DFT results

Q: What does DFT (PBEsol) give for Pb2Si3 (C2/m)?
A: The atomic volume is 26.7 Å^3/atom.

Task: estimate the AM05 result for Ga4As2BiP (I-4, #82) ((110) plane strained biaxially by +1.6%).
Answer: atomic volume 25.1 Å^3/atom